DFT results

r2SCAN meta-GGA gives tetragonal ZrNbCu (space group No. 129) a shear modulus of 48.3 GPa, a Young's modulus of 130 GPa, a Poisson ratio of 0.34, a density of 7.83 g/cm³, a hydrostatic bulk modulus of 136 GPa and a universal anisotropy index of 0.03.
r2SCAN meta-GGA predicts that orthorhombic Hf₅Zr₅Sn₆ (space group No. 38) has a shear modulus of 58.0 GPa, a Young's modulus of 149 GPa, a Poisson ratio of 0.29, a density of 9.59 g/cm³, a hydrostatic bulk modulus of 116 GPa and a universal anisotropy index of 0.41.